Task: estimate the r2SCAN meta-GGA result for Pb4TiO10 in P-1, triclinic.
Answer: G-modulus 64 GPa and modulus of elasticity in tension 168 GPa